First-principles data

| Compound | Symmetry | Method | Phonon-limited resistivity at 300 K [μΩ cm] |
|---|---|---|---|
| WMo | C2/m, #12 | DFT (r2SCAN) | 5.6 |